SrLaAg₂Sb₂ [P3̄m1] by HSE06 -> formation energy -0.87 eV per atom